germanium telluride, free-standing 2D crystal, ε_biax = +1.5% in plane
functional: HSE06@PBE
electron affinity: 3.2 eV

TaNbAl6 in C2
functional: GGA-PBEsol
mean density of states in a window of roughly ±0.4 eV centred on EF: 0.166 states/eV per atom
relative energy vs. the C2/m ordering with 50% heteroatomic pairs: -0.081 meV/atom

SrCdPCl in Pmm2
functional: PET-OMat-S (machine-learned potential)
enthalpy of formation: -1.0 eV per atom

NbSiC2 in P3m1
functional: GGA-PBEsol
enthalpy of formation: 0.0 eV per atom

Al6Se5S in Cm
functional: LDA
remark: doubtful: it includes the strain energy of another functional's geometry
enthalpy of formation: -0.7 eV per atom

FeIr3 in Pm-3m
functional: LDA
remark: not the ground state; doubtful
average vF: 3.494 10⁵ m/s

Mn6O in P-31m, +0.5% uniaxial strain along [0001]
functional: GGA-PBEsol
mean density of states in a window of roughly ±0.2 eV centred on EF: 1.161 states/eV per atom
strain energy: 0.273 meV/atom
stress along the uniaxial loading direction (positive for tension): 1.566 GPa

lanthanum dititanate in Cmc2_1
functional: GGA-PBEsol
unit-cell parameter a: 3.895 Å
b: 25.43 Å
unit-cell parameter c: 5.532 Å
density: 5.884 g/cm³
average nearest-neighbor distance ⟨dNN⟩: 1.972 Å
shortest O nearest-neighbour distance: 1.787 Å
experiment: La2Ti2O7 (P21): density = 5.6 g/cm³

Pd2Pt2GeSi3 in Pm
functional: GGA-PBE
average volume per atom: 16 Å^3/atom

Au3Al2GaTe6 in Cm
functional: GGA-PBEsol
average volume per atom: 30 Å^3/atom

tricalcium tungstate in R-3
functional: r²SCAN
remark: doubtful
hole effective mass (harmonic mean over directions): 3.901 mₑ

MnFeIn4O8 in F-43m, +1% (001) biaxial strain
functional: GGA-PBEsol
remark: not the ground state; doubtful
mean density of states in a window of roughly ±0.4 eV centred on EF: 0.233 states/eV per atom
spin polarisation in the vicinity of the Fermi level: -90.20 %

Hf4MoN5 in R-3m
functional: WC
mean density of states in a window of roughly ±0.2 eV centred on EF: 0.411 states/eV per atom

MnNiTi2O6 in R3, +3.38% shear, axes [11-20] and [0001]
functional: GGA-PBE
highest spin magnetic moment among all atomic sites: 4.222 μB
strain energy: 2.230 meV/atom
shear stress σs: 2.025 GPa

tantalum carbide in P6_3mc, initial structure: P63mc, variant 2
functional: GGA-PBEsol
enthalpy of formation: 0.0 eV per atom
experiment: TaC (Fm-3m): formation enthalpy = -35 kcal/mol (298 K)

ReMoO6 in P4/nmm, -4.5% (001) biaxial strain
functional: r²SCAN
remark: doubtful
strain energy: 62.85 meV/atom